Computed values

Task: estimate the DFT-PBEsol result for ordered Sn0.25Si0.75O2 [#65].
Answer: static relative permittivity 13.8

Task: estimate the DFT-PBE result for ordered Ge2.5Si0.5N4 [#6].
Answer: ΔEf -0.22 eV/atom

Task: estimate the MACE-MPA-0 (machine-learned potential) result for Cr2GaCuSe6 [#146] (-0.5% uniaxial strain parallel to [0001]).
Answer: strain-induced change in total energy -4.917 meV atom⁻¹ and axial stress under uniaxial loading (tensile positive) -0.196 GPa

Q: What does DFT-PBEsol give for ordered Si0.5Ge0.5 [#194] (-1.2% uniaxial strain parallel to [11-20])?
A: The calculated minimum direct band gap is 0.618 eV.

Q: What does WC give for ordered In0.875Al0.125As [#25] ((001) in-plane biaxial strain of +1.5%)?
A: The calculated band gap is 0.00 eV.

Q: What does DFT-PBEsol give for Sn2Ge5Si [P3m1] (+1.5% uniaxial strain along [0001])?
A: The a-axis length is 4.136 Å, the c-axis lattice parameter is 13.79 Å, the density is 5.110 g cm⁻³, the mean NN distance is 2.499 Å, the shortest Ge–neighbor distance in the first coordination shell is 2.440 Å and the d_max from Ge to its first coordination shell is 2.684 Å.

Task: estimate the MACE-MPA-0+D3(BJ) (machine-learned potential) result for PbTiO2Te [P4/mmm].
Answer: volume 18.0 Å³ per atom

Q: What does DFT (LDA) give for BiLi2SbO6 [#146]?
A: The directionally averaged hole effective mass (harmonic mean) is 3.266 m₀.

Q: What does DFT-HSE06 give for a 2D slab of PtSnS2Se2?
A: The CBM depth below vacuum is 4.46 eV.

Q: What does GW (G₀W₀@PBE) give for rock-salt cesium bromide?
A: The calculated band gap is 6.90 eV.
In experiments on CsBr (Pm-3m), the band gap is 7.5 eV (mean value).

Task: estimate the PBE0@PBE result for Sn3HfS8 [#166] ((0001) in-plane biaxial strain of +1%).
Answer: calculated band gap 2.27 eV

Task: estimate the DFT-PBEsol result for Nb3AsP2 [#8] (ordered Cm structure with 42% unlike-atom pairs).
Answer: ΔEf -0.99 eV/atom